Computed values

[PBE] Cd2InVAs4 [I-4]: length of lattice vector a = 6.093 angstrom, c-axis lattice parameter = 11.74 angstrom
[r2SCAN] AgCuSn [I4/mmm], (001) slab, 18.9 Å slab: average nearest-neighbor distance ⟨d_NN⟩ = 2.712 angstrom, separation of the film's two opposite outermost atomic planes = 16.36 angstrom, shortest nearest-neighbor distance = 2.675 angstrom
[PBEsol] La2ScInO6 [P21/c]: volume = 13.5 Å³/atom
[PBEsol] CoNiIn2 [P4/mmm]: electronic density of states near the Fermi level (within about 0.4 eV) = 0.604 states/eV per atom, electron spin polarization in an energy window around E_F = -8.21 %, highest spin moment of any atom = 0.578 μB
[PBE] B1 ZnO, (110) slab, 10.7 Å slab: surface energy γ = 1.41 J/m^2
[PBEsol] CdBe4Se5 [I-4m2], (100) slab, 3.7 Å slab: average nearest-neighbor distance ⟨d_NN⟩ = 2.172 angstrom, separation of the film's two opposite outermost atomic planes = 3.422 angstrom, shortest nearest-neighbor distance = 2.114 angstrom
[optB88-vdW] RuNi3 [Pmmn], (100) surface, 8.2 Å film: electronic density of states near the Fermi level (within about 0.2 eV) = 1.739 states/eV per atom
[PBEsol] CoCuSi4 [R-3m], Ge incorporated on the Si sublattice (10-fold site), in-plane biaxial strain of +4.5%, (0001) orientation (pseudocubic {111}), 1-in-16 substitution: length of lattice vector a = 4.026 angstrom, c-axis lattice parameter = 18.25 angstrom, avg. dopant–NN distance (10 neighbors) = 2.643 angstrom, relative variation of the volume per atom = 0.432 %